1. [GeCl2(H2O)] in aqueous solution, trigonal pyramidal, singlet: B3LYP-D4/C-PCM with 12 explicit outer waters mean bond length from Ge to Cl 2.369 Å, mean bond length from Ge to water 1.986 Å, number of hydrogen bonds donated to the outer waters 2, number of hydrogen bonds accepted from the outer waters 3